Calculated properties

[r²SCAN] Ga₂Se₅ (C2/m): distance from the electrons' edge to the other spin's = 0.00 eV, electrons' distance to the next band at their edge = 0.77 eV, holes' least distance to the next band, among the states near their edge = 0.33 eV, hole mass in the lightest direction = 0.50 mₑ, hole mass in the heaviest direction = 2.90 mₑ, distance from the holes' edge to the other spin's = 0.00 eV
[a calculation of effective masses (r2SCAN on HSE06's structure, without spin-orbit coupling)] boron nitride (R3m): distance from the electrons' edge to the other spin's = 0.00 eV, electrons' distance to the next band at their edge = 0.33 eV, holes' least distance to the next band, among the states near their edge = 0.00 eV, hole mass in the lightest direction = 0.83 mₑ, hole mass in the heaviest direction = 1.29 mₑ, distance from the holes' edge to the other spin's = 0.00 eV
[r²SCAN] Pb₃O₄H₂ (I4̄): distance from the electrons' edge to the other spin's = 0.00 eV, electrons' distance to the next band at their edge = 0.01 eV, holes' least distance to the next band, among the states near their edge = 0.00 eV, hole mass in the lightest direction = 6.26 mₑ, hole mass in the heaviest direction = 6.52 mₑ, distance from the holes' edge to the other spin's = 0.00 eV
[r²SCAN] SrNdGaO4 (Pna21): distance from the electrons' edge to the other spin's = 0.00 eV, electrons' distance to the next band at their edge = 0.13 eV, holes' least distance to the next band, among the states near their edge = 0.00 eV, hole mass in the lightest direction = 0.85 mₑ, distance from the holes' edge to the other spin's = 0.00 eV, holes' distance to the next band at their edge = 0.00 eV
[a calculation of effective masses (r2SCAN on HSE06's structure, without spin-orbit coupling)] 9R-silicon carbide: distance from the electrons' edge to the other spin's = 0.00 eV, electrons' distance to the next band at their edge = 1.21 eV, holes' least distance to the next band, among the states near their edge = 0.00 eV, hole mass in the lightest direction = 0.97 mₑ, hole mass in the heaviest direction = 1.44 mₑ, distance from the holes' edge to the other spin's = 0.00 eV; vs measured: SiC (6H, P63mc): hole mass 1 m_e (p-type, Hall measurements)
[r²SCAN] lead selenide (Cmcm): distance from the electrons' edge to the other spin's = 0.00 eV, electrons' distance to the next band at their edge = 0.86 eV, holes' least distance to the next band, among the states near their edge = 0.00 eV, hole mass in the lightest direction = 0.15 mₑ, hole mass in the heaviest direction = 2.41 mₑ, distance from the holes' edge to the other spin's = 0.00 eV; vs measured: PbSe (halite, Fm-3m): hole mass 0.34 m_e
[r²SCAN] NaPtAsS2 (Pca21): distance from the electrons' edge to the other spin's = 0.00 eV, electrons' distance to the next band at their edge = 0.50 eV, holes' least distance to the next band, among the states near their edge = 0.00 eV, hole mass in the lightest direction = 1.63 mₑ, hole mass in the heaviest direction = 16.25 mₑ, distance from the holes' edge to the other spin's = 0.00 eV
[r²SCAN] Li6MgTe4 (P42/nmc): distance from the electrons' edge to the other spin's = 0.00 eV, electrons' distance to the next band at their edge = 0.01 eV, holes' least distance to the next band, among the states near their edge = 0.00 eV, hole mass in the lightest direction = 0.97 mₑ, hole mass in the heaviest direction = 1.05 mₑ, distance from the holes' edge to the other spin's = 0.00 eV
[a calculation of effective masses (r2SCAN on HSE06's structure, without spin-orbit coupling)] AlGa₈Be₆Si₆B₃N₂₄ (P1): distance from the electrons' edge to the other spin's = 0.00 eV, electrons' distance to the next band at their edge = 0.69 eV, holes' least distance to the next band, among the states near their edge = 0.01 eV, hole mass in the lightest direction = 1.73 mₑ, hole mass in the heaviest direction = 7.09 mₑ, distance from the holes' edge to the other spin's = 0.00 eV
[r²SCAN] NaLi5BeTe4 (C2/c): distance from the electrons' edge to the other spin's = 0.00 eV, electrons' distance to the next band at their edge = 0.07 eV, holes' least distance to the next band, among the states near their edge = 0.00 eV, hole mass in the lightest direction = 0.69 mₑ, hole mass in the heaviest direction = 1.45 mₑ, distance from the holes' edge to the other spin's = 0.00 eV
[a calculation of effective masses (r2SCAN on HSE06's structure, without spin-orbit coupling)] Zn₃B₄O₉ (Cmm2): distance from the electrons' edge to the other spin's = 0.00 eV, electrons' distance to the next band at their edge = 1.91 eV, holes' least distance to the next band, among the states near their edge = 0.04 eV, hole mass in the lightest direction = 3.14 mₑ, hole mass in the heaviest direction = 13.34 mₑ, distance from the holes' edge to the other spin's = 0.00 eV
[r²SCAN] Pb₂BaO₃ (P3̄): distance from the electrons' edge to the other spin's = 0.00 eV, electrons' distance to the next band at their edge = 0.51 eV, holes' least distance to the next band, among the states near their edge = 0.77 eV, hole mass in the lightest direction = 1.41 mₑ, hole mass in the heaviest direction = 3.41 mₑ, distance from the holes' edge to the other spin's = 0.00 eV